La₃SbO₅H (space group R3m, No. 160) by r²SCAN+rVV10 -> heat of formation -2.97 eV/atom
SnYLi (space group P6₃mc, No. 186) by optB86b-vdW -> heat of formation -0.71 eV/atom
HfCuLi₂O₄ (space group C2/m, No. 12) by r2SCAN -> heat of formation -2.40 eV/atom
Pt₂HoGe₂ (space group P4/nmm, No. 129) by PBE -> heat of formation -0.84 eV/atom
CoFeCrO4 (space group Imma) by r²SCAN+U -> heat of formation -1.85 eV/atom
PtTe (space group R-3m, No. 166) by r²SCAN+D4 -> heat of formation -0.38 eV/atom
EuN₃F (space group P4/nmm, No. 129) by r2SCAN -> heat of formation -1.35 eV/atom
Yb₂PbCl₆ (space group P2₁/m, No. 11) by r2SCAN -> heat of formation -2.19 eV/atom
ordered SrSe₀.₅S₀.₅ (space group R-3m, No. 166) by HSEsol -> heat of formation -2.33 eV/atom
Au₂TlRbI₄ (space group P2/m, No. 10) by r²SCAN+rVV10 -> heat of formation -0.58 eV/atom
GdBO3 (space group P21/m) by r2SCAN -> heat of formation -3.26 eV/atom
LaGe (space group Cmcm) by r2SCAN -> heat of formation -0.94 eV/atom
Y₃LaP₄ (space group Cmmm, No. 65) by r²SCAN+rVV10 -> heat of formation -1.85 eV/atom
Re₂H (space group P-3m1, No. 164) by PBE -> heat of formation 0.02 eV/atom
Ni₃Rb₂As₄ (space group Fmmm, No. 69) by r²SCAN+rVV10 -> heat of formation -0.04 eV/atom
PbZrCo₂ (space group Fm-3m, No. 225) by PBE -> heat of formation -0.08 eV/atom
NiBa₂H₅ (space group I4mm, No. 107) by r2SCAN -> heat of formation -0.53 eV/atom
Ca2Rh2Ge (space group Fdd2) by r2SCAN -> heat of formation -0.70 eV/atom
Li2CoSnS4 (space group Pc) by PBE -> heat of formation -0.74 eV/atom
In₄Au₄Sr (space group P4/nbm, No. 125) by r2SCAN -> heat of formation -0.43 eV/atom
Na₂MnSO₄F₂ (space group C2/m, No. 12) by r2SCAN -> heat of formation -2.22 eV/atom
Rh₃MgCaSi (space group R-3m, No. 166) by r2SCAN -> heat of formation -0.66 eV/atom
Ho2Al7 (space group C2/m) by PBE -> heat of formation -0.35 eV/atom
Ga₂BaSe₄ (space group Cccm, No. 66) by r²SCAN+rVV10 -> heat of formation -1.27 eV/atom